Simulation summary

La3Re2O9 (P-1)
functional: r2SCAN meta-GGA
elastic constant (C44): 61.3 GPa
elastic constant (C55): 67.9 GPa
elastic constant (C66): 64.5 GPa
elastic constant (C14): -9.4 GPa
elastic constant (C15): -1.4 GPa
elastic constant (C16): 1.4 GPa

C₁₀H₁₄CuN₄O₁₂ (P1̄, triclinic)
functional: r²SCAN+rVV10
elastic constant (C44): 7.8 GPa
elastic constant (C55): 13.3 GPa
elastic constant (C66): 19.6 GPa
elastic constant (C14): 5.5 GPa
elastic constant (C15): 11.3 GPa
elastic constant (C16): 20.1 GPa

V₂O₃F₃ (P1, triclinic)
functional: r²SCAN+U
elastic constant (C11): 87.3 GPa
elastic constant (C12): -33.8 GPa
elastic constant (C13): 20.1 GPa
elastic constant (C22): 83.6 GPa
elastic constant (C23): 30.7 GPa
elastic constant (C33): 138 GPa

Bi6TaO12 (R-3)
functional: r2SCAN meta-GGA
elastic constant (C15): -5.3 GPa

ZnCr₂O₆ (C2/m, monoclinic)
functional: r²SCAN+U
elastic constant (C46): -13.8 GPa

Ho₆Zn₂₃ (Fm3̄m, cubic)
functional: r2SCAN meta-GGA
elastic constant (C11): 136 GPa
elastic constant (C12): 62.8 GPa
elastic constant (C44): 60.4 GPa

Zr₅TiN₆ (C2/m, monoclinic)
functional: r2SCAN meta-GGA
elastic constant (C44): 185 GPa
elastic constant (C55): 181 GPa
elastic constant (C66): 153 GPa
elastic constant (C15): -40.4 GPa
elastic constant (C25): 36.8 GPa
elastic constant (C35): -0.2 GPa

BaSeS₃ (P2₁/m, monoclinic)
functional: r²SCAN+rVV10
elastic constant (C44): 5.7 GPa
elastic constant (C55): 10.1 GPa
elastic constant (C66): 10.6 GPa
elastic constant (C15): 4.6 GPa
elastic constant (C25): 5.6 GPa
elastic constant (C35): 5.6 GPa

Sc5RuIr4 (P4/mmm)
functional: r2SCAN meta-GGA
elastic constant (C11): 292 GPa
elastic constant (C12): 119 GPa
elastic constant (C13): 115 GPa
elastic constant (C33): 298 GPa
elastic constant (C44): 83.2 GPa
elastic constant (C66): 83.8 GPa

GaTi₈N₄ (I4/m, tetragonal)
functional: r2SCAN meta-GGA
elastic constant (C16): 42.6 GPa

C24H32CuN4O6 (P-1)
functional: r²SCAN+rVV10
elastic constant (C44): 9.4 GPa
elastic constant (C55): 4.6 GPa
elastic constant (C66): 6.8 GPa
elastic constant (C14): 0.5 GPa
elastic constant (C15): -3.9 GPa
elastic constant (C16): -4.5 GPa

Co₅Ga (C2/m, monoclinic)
functional: r2SCAN meta-GGA
elastic constant (C11): 298 GPa
elastic constant (C12): 162 GPa
elastic constant (C13): 99.4 GPa
elastic constant (C22): 234 GPa
elastic constant (C23): 173 GPa
elastic constant (C33): 300 GPa

CaPd2Ga5 (Immm)
functional: r2SCAN meta-GGA
elastic constant (C11): 119 GPa
elastic constant (C12): 64.5 GPa
elastic constant (C13): 46.0 GPa
elastic constant (C22): 130 GPa
elastic constant (C23): 83.3 GPa
elastic constant (C33): 153 GPa

Ba₂CuGaS₄ (P2₁/m, monoclinic)
functional: r2SCAN meta-GGA
elastic constant (C44): 24.2 GPa
elastic constant (C55): 40.9 GPa
elastic constant (C66): 20.2 GPa
elastic constant (C15): -10.1 GPa
elastic constant (C25): 4.3 GPa
elastic constant (C35): 3.3 GPa

CeHf3O8 (P1)
functional: r2SCAN meta-GGA
elastic constant (C45): -6.5 GPa
elastic constant (C46): -5.5 GPa
elastic constant (C56): -5.8 GPa

rokühnite (FeCl₂·2H₂O)
functional: r²SCAN+U+rVV10
elastic constant (C11): 35.3 GPa
elastic constant (C12): 24.8 GPa
elastic constant (C13): 23.6 GPa
elastic constant (C22): 55.5 GPa
elastic constant (C23): 27.6 GPa
elastic constant (C33): 60.3 GPa